When ZnAl2Te4 [I-4] (at 300 K) is calculated with r2SCAN+rVV10, the median free path (heat carriers) is 94 nm, the median speed (heat carriers) is 1.9 km/s and the median lifetime (heat carriers) is 45 ps. When monoclinic BiTlP2S6 [P21] (calculated at 300 K) is calculated with DFT-r2SCAN, the median free path (heat carriers) is 19 nm, the median speed (heat carriers) is 1.3 km/s and the median lifetime (heat carriers) is 12 ps. When triclinic SnNiF4 [P-1] (calculated at 300 K) is calculated with r2SCAN+U, the median free path (heat carriers) is 2.6 nm, the median speed (heat carriers) is 1.9 km/s and the median lifetime (heat carriers) is 1.6 ps. When monoclinic TiGe2O6 [C2/c] (calculated at 300 K) is calculated with DFT-r2SCAN, the median free path (heat carriers) is 6.2 nm, the median speed (heat carriers) is 2.8 km/s and the median lifetime (heat carriers) is 2.6 ps. We ran r2SCAN+rVV10 on triclinic InSe3 [P1] (calculated at 600 K) and found that its median free path (heat carriers) is 10 nm, its median speed (heat carriers) is 1.4 km/s and its median lifetime (heat carriers) is 6.3 ps. We ran DFT-r2SCAN on rhombohedral RuBi2AgO6 [R3] (calculated at 300 K) and found that its median free path (heat carriers) is 10 nm, its median speed (heat carriers) is 1.7 km/s and its median lifetime (heat carriers) is 4.3 ps. When monoclinic PdSiSe3 [C2/m] (calculated at 600 K) is calculated with r2SCAN+rVV10, the median free path (heat carriers) is 18 nm, the median speed (heat carriers) is 2.1 km/s and the median lifetime (heat carriers) is 8.2 ps. When orthorhombic TiHfO4 [P21212] (calculated at 300 K) is calculated with DFT-r2SCAN, the median free path (heat carriers) is 33 nm, the median speed (heat carriers) is 2.9 km/s and the median lifetime (heat carriers) is 9.2 ps. We ran r2SCAN+U on ZnNi2F6 [P42/mnm] (at 600 K) and found that its median free path (heat carriers) is 8.9 nm, its median speed (heat carriers) is 2.9 km/s and its median lifetime (heat carriers) is 2.8 ps. We ran DFT-r2SCAN on LaBiO2Se [P21/m] (at 300 K) and found that its median free path (heat carriers) is 18 nm, its median speed (heat carriers) is 2.1 km/s and its median lifetime (heat carriers) is 8.5 ps. We ran DFT-r2SCAN on hexagonal SnCu3 [P63/mmc] (calculated at 300 K) and found that its median free path (heat carriers) is 9.5 nm, its median speed (heat carriers) is 2.1 km/s and its median lifetime (heat carriers) is 4.3 ps. We ran r2SCAN+rVV10 on tetragonal NaCsS [P4/nmm] (calculated at 300 K) and found that its median free path (heat carriers) is 24 nm, its median speed (heat carriers) is 1.7 km/s and its median lifetime (heat carriers) is 13 ps. When trigonal GaSiO3 [P-31m] (calculated at 300 K) is calculated with DFT-r2SCAN, the median free path (heat carriers) is 290 nm, the median speed (heat carriers) is 4.5 km/s and the median lifetime (heat carriers) is 51 ps. We ran DFT-r2SCAN on Gd3(BO3)2F3 [C2/c] (at 600 K) and found that its median free path (heat carriers) is 7.1 nm, its median speed (heat carriers) is 2.7 km/s and its median lifetime (heat carriers) is 2.1 ps. When wurtzite MnO (calculated at 300 K) is calculated with r2SCAN+U, the median free path (heat carriers) is 40 nm, the median speed (heat carriers) is 2.5 km/s and the median lifetime (heat carriers) is 13 ps. When Na2Si2O5 [P21/c] (at 300 K) is calculated with DFT-r2SCAN, the median free path (heat carriers) is 23 nm, the median speed (heat carriers) is 3.3 km/s and the median lifetime (heat carriers) is 6.0 ps.